Simulation summary

compound	system	theory	remark	min. E_seg, E(most stable segregation site) − E(most stable site in bulk Cu) [eV]
Cl solute at the fcc Cu Σ3 (112)[1-10] STGB	solute coverage 1.6 atoms/nm²	RPBE	the same calculation in r2SCAN missed its lab check	-0.55